| Crystal | Symmetry | Method | ρ [g/cc] | E_hull (compound itself excluded from the hull) [meV/atom] | Cohesive energy of the solid [eV atom⁻¹] |
|---|---|---|---|---|---|
| NaAgI₂ | #122 | r²SCAN+rVV10 | 4.13 | 80 | 2.59 |
| KTlI2 | I4/mmm | DFT (r2SCAN) | 4.17 | 31 | 2.56 |